Crystal  Case  Functional  Remark  Result
indium phosphide  point defect Li_In, defect formation energy minimized over growth conditions  r2SCAN+rVV10 with HSE06 band edges  further charges may be stable  formation energy with Fermi level in mid gap 1.77 eV
beta-lanthanum disulfide  (201) surface plane, S-terminated, with S and 2 S beneath, from the bulk band edges  HSE06  -  electron affinity 3.9 eV
MAX-phase chromium aluminum carbide  tantalum dissolved at low concentration  r2SCAN  it replaces Cr  heat of solution at saturation 1.02 eV; change of volume 6.8 Å³ per solute atom
gallium nitride  nearest-neighbor Be_Ga–Cd_Ga pair  HSE06  the host may rearrange around Be_Ga–Cd_Ga(+1)  binding energy (positive if they attract) (Fermi level at the valence band's top) 0.89 eV